r2SCAN+DMFT at 600 K with a fixed double counting, paramagnetic run on Be₂FeMo₂ (P4/mbm), double counting: fixed, bands: r2scan, kelvin: 600 finished: band gap of the paramagnetic state from DMFT = 0.0 eV, largest long-lived local moment along one axis in paramagnetic DMFT = 1.60 Bohr magnetons, maximum DMFT instantaneous local moment √⟨m_z²⟩ = 2.19 Bohr magnetons